Calculated properties

Au2Cl2Se (P-1) / r2SCAN+rVV10 / V/N 23.2 Å³/atom
MgRhSi2 (Cmcm) / r2SCAN / unscreened Drude plasma energy 4.80 eV / minimum unscreened plasma energy over polarizations 3.84 eV / lowest plasmon energy ħω_pl 19.00 eV / solar absorptance of an opaque sample 48 % / daylight transmission at 10 nm thickness 24 % / spectral extent of optical hyperbolicity 0.00 eV
FeGeMn (Pmmn) / r2SCAN / second-order elastic constant C11 132 GPa / second-order elastic constant C12 88.6 GPa / second-order elastic constant C13 88.8 GPa / second-order elastic constant C22 231 GPa / second-order elastic constant C23 49.6 GPa / second-order elastic constant C33 247 GPa
Ni3Pd4Ta2 (C2/m) / r2SCAN / ρλ figure of merit along the worst transport axis 23.3 ×10⁻¹⁶ Ω m²
Ti2V11 (R-3m) / r2SCAN / V/N 14.2 Å³/atom
Cu2P3Sc2 (C2/m) / r2SCAN / avg. Bader charge (Sc) 1.65 e / avg. Bader charge (Cu) 0.19 e / avg. Bader charge (P) -1.23 e
AmO6Sr2Ta (P2_1/c) / r2SCAN shifted to the HSE06 gap / direct absorption onset at α = 1 μm⁻¹ 3.18 eV / theoretical energy difference ΔE (absorption onset minus band gap) 0.18 eV / direct absorption onset at α = 10 μm⁻¹ 3.33 eV / 589 nm absorption coefficient due to k-conserving transitions 0.00 per μm / ideal solar cell efficiency for a 0.5 μm thick absorber with direct absorption only 2.0 %
NbAlB (Cmcm) / r2SCAN / Nb 4d orbital occupancy per atom 4.3 / occupied Nb 4d band centre relative to EF -2.79 eV / Al 3p orbital occupancy per atom 2.1 / occupied Al 3p band centre relative to EF -3.64 eV / B 2p orbital occupancy per atom 2.5 / occupied B 2p band centre relative to EF -4.65 eV